{"formula": "gas-phase dissociative ionization e⁻ + SiH2Ph → SiHPh + H⁺ + 2 e⁻", "xc": "CCSD(T)//ωB97X-D3(BJ)", "remark": "not checked against measurements", "thermochemical threshold at 0 K [eV]": 16.36}
{"formula": "gas-phase dissociative ionization e⁻ + Hf(EtCp)(NMe2)2 → Hf(NMe2)2⁺ + EtCp + 2 e⁻", "xc": "PBE0-D3(BJ)//ωB97X-D3(BJ)", "remark": "not checked against measurements", "thermochemical threshold at 0 K [eV]": 9.84}
{"formula": "gas-phase dissociative electron attachment e⁻ + InMe2(NH3) → InMe2⁻ + NH3", "xc": "ωB97M-V//ωB97X-D3(BJ)", "remark": "not checked against measurements", "thermochemical threshold at 0 K [eV]": -0.73}
{"formula": "dissociative electron ionization of gaseous (NbCl5)2 to NbCl5⁺, neutral NbCl5 and 2 electrons", "xc": "r2SCAN-D4//ωB97X-D3(BJ)", "remark": "not checked against measurements", "thermochemical threshold at 0 K [eV]": 10.48}
{"formula": "dissociative electron attachment to gas-phase TeHI yielding TeI⁻ + H", "xc": "r2SCAN-D4//ωB97X-D3(BJ)", "remark": "not checked against measurements", "thermochemical threshold at 0 K [eV]": 0.17}
{"formula": "dissociative electron ionisation of an isolated CFClBr molecule into CFBr⁺, atomic chlorine and 2 outgoing electrons", "xc": "PBE0-D3(BJ)//ωB97X-D3(BJ)", "remark": "not checked against measurements", "thermochemical threshold at 0 K [eV]": 12.48}
{"formula": "dissociative ionization of gaseous GeH2(AsH3) by electron impact to give GeH2 + AsH3⁺ + 2 e⁻", "xc": "r2SCAN-D4//ωB97X-D3(BJ)", "remark": "not checked against measurements", "thermochemical threshold at 0 K [eV]": 10.54}
{"formula": "gas-phase dissociative ionization e⁻ + Mo(NtBu)(NMe2)2 → Mo(NtBu)(NMe2) + NMe2⁺ + 2 e⁻", "xc": "r2SCAN-D4//ωB97X-D3(BJ)", "remark": "not checked against measurements; a ground state's spin is unsure; the ion is taken intact, though it has a lower isomer", "thermochemical threshold at 0 K [eV]": 11.46}
{"formula": "gas-phase dissociative electron attachment e⁻ + AlH2(NHtBu) → AlH2 + NHtBu⁻", "xc": "B2GP-PLYP-D3(BJ)//ωB97X-D3(BJ)", "remark": "not checked against measurements", "thermochemical threshold at 0 K [eV]": 3.65}
{"formula": "gas-phase dissociative electron attachment e⁻ + AlMeCl → AlCl + CH3⁻", "xc": "CCSD(T)//ωB97X-D3(BJ)", "remark": "not checked against measurements", "thermochemical threshold at 0 K [eV]": 1.36}
{"formula": "the gas-phase dissociative electron attachment e⁻ + GeMeBr2 → GeMeBr + Br⁻", "xc": "B2GP-PLYP-D3(BJ)//ωB97X-D3(BJ)", "remark": "not checked against measurements", "thermochemical threshold at 0 K [eV]": -1.15}
{"formula": "dissociation of gas-phase NH2I on electron capture into neutral H and a loose fragment complex of overall formula NHI⁻", "xc": "CCSD(T)//ωB97X-D3(BJ)", "remark": "not checked against measurements; a ground state's spin is unsure", "thermochemical threshold at 0 K [eV]": 2.41}
{"formula": "the gas-phase dissociative ionization e⁻ + Ga(O)H → GaO⁺ + H + 2 e⁻", "xc": "B2GP-PLYP-D3(BJ)//ωB97X-D3(BJ)", "remark": "not checked against measurements", "thermochemical threshold at 0 K [eV]": 13.00}
{"formula": "reaction IrF3(OH)(g) + e⁻ → IrF3⁺(g) + OH⁻(g) + e⁻", "xc": "CCSD(T)//ωB97X-D3(BJ)", "remark": "not checked against measurements; includes a large, rough spin-orbit shift; a ground state's spin is unsure", "thermochemical threshold at 0 K [eV]": 12.27}
{"formula": "gas-phase dissociative electron attachment e⁻ + TeCl(NEtMe) → Te(NEtMe) + Cl⁻", "xc": "B2GP-PLYP-D3(BJ)//ωB97X-D3(BJ)", "remark": "not checked against measurements", "thermochemical threshold at 0 K [eV]": -0.84}
{"formula": "process SeOF(g) + e⁻ → SeO(g) + F⁺(g) + 2e⁻", "xc": "ωB97M-V//ωB97X-D3(BJ)", "remark": "not checked against measurements", "thermochemical threshold at 0 K [eV]": 20.85}
{"formula": "H⁻ formation from gaseous BH2(NH3) by electron-induced ion-pair dissociation, leaving BH(NH3)⁺", "xc": "PBE0-D3(BJ)//ωB97X-D3(BJ)", "remark": "not checked against measurements", "thermochemical threshold at 0 K [eV]": 9.73}
{"formula": "gas-phase dissociative electron attachment e⁻ + SnMe3(CH2Ph) → SnMe2(CH2Ph)⁻ + CH3", "xc": "B2GP-PLYP-D3(BJ)//ωB97X-D3(BJ)", "remark": "not checked against measurements", "thermochemical threshold at 0 K [eV]": 1.02}
{"formula": "gas-phase dissociative ionization e⁻ + pyrrole → C4H4N (SMILES C1=C[N]C=C1) + H⁺ + 2 e⁻", "xc": "r2SCAN-D4//ωB97X-D3(BJ)", "thermochemical threshold at 0 K [eV]": 17.52}
{"formula": "dissociative electron attachment to gas-phase IrFCl3 yielding IrFCl2⁻ + Cl", "xc": "PBE0-D3(BJ)//ωB97X-D3(BJ)", "remark": "not checked against measurements", "thermochemical threshold at 0 K [eV]": -0.63}
{"formula": "dissociative electron attachment to gas-phase AsH2(SiH3) yielding AsH(SiH3)⁻ + H", "xc": "B2GP-PLYP-D3(BJ)//ωB97X-D3(BJ)", "remark": "not checked against measurements", "thermochemical threshold at 0 K [eV]": 1.35}
{"formula": "gas-phase electron-impact dissociative ionization Rh(OAc) + e⁻ → Rh⁺ + OAc + 2e⁻", "xc": "ωB97M-V//ωB97X-D3(BJ)", "remark": "not checked against measurements; an atom's spin-orbit lowering may be too small", "thermochemical threshold at 0 K [eV]": 10.96}
{"formula": "gas-phase dissociative ionization e⁻ + TeMe(NHMe) → Te(NHMe) + CH3⁺ + 2 e⁻", "xc": "r2SCAN-D4//ωB97X-D3(BJ)", "remark": "not checked against measurements", "thermochemical threshold at 0 K [eV]": 12.04}
{"formula": "reaction C2F(g) + e⁻ → CF(g) + C⁻(g)", "case": "parent molecule: fluoroethynyl radical", "xc": "ωB97M-V//ωB97X-D3(BJ)", "remark": "not checked against measurements", "thermochemical threshold at 0 K [eV]": 3.94}
{"formula": "the gas-phase dissociative electron attachment e⁻ + SnHI3 → SnI3⁻ + H", "xc": "r2SCAN-D4//ωB97X-D3(BJ)", "remark": "not checked against measurements", "thermochemical threshold at 0 K [eV]": -1.27}
{"formula": "dissociative electron attachment to gas-phase AlF2Br yielding AlFBr⁻ + F", "xc": "CCSD(T)//ωB97X-D3(BJ)", "remark": "not checked against measurements", "thermochemical threshold at 0 K [eV]": 4.35}
{"formula": "the gas-phase dissociative ionization e⁻ + Ru(EtCp)Et(CO)2 → RuEt(CO)2 + EtCp⁺ + 2 e⁻", "xc": "r2SCAN-D4//ωB97X-D3(BJ)", "remark": "not checked against measurements; a ground state's spin is unsure", "thermochemical threshold at 0 K [eV]": 11.35}
{"formula": "the gas-phase dissociative ionization e⁻ + CFBrI2 → CBrI2 + F⁺ + 2 e⁻", "xc": "B2GP-PLYP-D3(BJ)//ωB97X-D3(BJ)", "remark": "this method's mean absolute error is over its lab check's limit", "thermochemical threshold at 0 K [eV]": 21.56}
{"formula": "gas-phase dissociative electron attachment e⁻ + MoO2Cl(NEt2) → MoO2(NEt2) + Cl⁻", "xc": "r2SCAN-D4//ωB97X-D3(BJ)", "remark": "not checked against measurements", "thermochemical threshold at 0 K [eV]": 0.91}
{"formula": "gas-phase dissociative ionization e⁻ + MeCH=NH → HCNH + CH3⁺ + 2 e⁻", "case": "parent molecule: ethanimine", "xc": "CCSD(T)//ωB97X-D3(BJ)", "thermochemical threshold at 0 K [eV]": 13.60}
{"formula": "the gas-phase dissociative electron attachment e⁻ + SiHFCl2 → SiFCl2 + H⁻", "xc": "PBE0-D3(BJ)//ωB97X-D3(BJ)", "remark": "not checked against measurements", "thermochemical threshold at 0 K [eV]": 3.21}
{"formula": "gas-phase dissociative ionization e⁻ + GeMe2Et → GeMe2 + C2H5⁺ + 2 e⁻", "xc": "B2GP-PLYP-D3(BJ)//ωB97X-D3(BJ)", "remark": "not checked against measurements; a structure keeps a stray imaginary mode", "thermochemical threshold at 0 K [eV]": 9.99}